First-principles data

GGA-PBEsol predicts that beta-Al2TiO5 in Cmcm (+2% uniaxial strain along [001]) has a hole mass (harmonic mean over directions) of 1.068 m_e, an energy relative to the unstrained cell of 2.636 meV/atom and a uniaxial stress, positive in tension of 4.236 GPa. GGA-PBEsol gives MgZnSe2 in I-42d a hole mass (harmonic mean over directions) of 0.351 m_e. rVV10 predicts that C5H9Cl4Hg2NO2 in #1 (remark: doubtful: the cell isn't fully relaxed) has a hole mass (harmonic mean over directions) of 7.857 m_e. GGA-PBEsol predicts that LaAsO3 in R3m (remark: doubtful: two programs disagree under PBEsol) has a hole mass (harmonic mean over directions) of 3.508 m_e. r²SCAN gives Be3CdHg3S7 in #160 a hole mass (harmonic mean over directions) of 0.371 m_e. r²SCAN predicts that Sr3Mg2Cu2As4 in #164 has a hole mass (harmonic mean over directions) of 0.156 m_e. EV93 gives BaSrRhH5 in #44 (+1.2% uniaxial strain parallel to [100]) (remark: doubtful) a hole mass (harmonic mean over directions) of 3.303 m_e. r2SCAN+D3(BJ) predicts that C6H14O5 in C2 (at 1.5 GPa) has a hole mass (harmonic mean over directions) of 2.110 m_e. GGA-PBEsol gives Sr2NbN3 in #15 ((001) biaxial strain, ε = +1%) a hole mass (harmonic mean over directions) of 1.845 m_e, an energy relative to the unstrained cell of 1.422 meV/atom and a mean in-plane stress, positive in tension of 1.429 GPa. r²SCAN gives cubic Pb2ScTaO6 a hole mass (harmonic mean over directions) of 0.502 m_e. rVV10 predicts that C4H10N12O8 in C2/c (remark: doubtful: the k-points may have missed a band edge, or a crossing of bands) has a hole mass (harmonic mean over directions) of 2.358 m_e. GGA-PBEsol gives La2TaNbO8 in C2 (-0.8% biaxial strain in the (100) plane) (remark: doubtful) a hole mass (harmonic mean over directions) of 2.254 m_e. LDA gives MgHgZnSe3 in #186 (external pressure of 6 GPa) a hole mass (harmonic mean over directions) of 0.294 m_e. GLLB-SC predicts that orthorhombic Ta3N5 (+3% uniaxial strain parallel to [001]) has a hole mass (harmonic mean over directions) of 0.649 m_e. TASK gives C13H10P4O5 in #5 (remark: doubtful) a hole mass (harmonic mean over directions) of 3.257 m_e. GGA-PBEsol predicts that SrSn2Te3 in #71 has a hole mass (harmonic mean over directions) of 0.124 m_e, a shear modulus (Hill average) of 22.25 GPa, a Young's modulus (Hill average) of 56.82 GPa, a Poisson's ratio (Hill average) of 0.277 and a longitudinal speed of sound in a polycrystal of 3.491 km/s.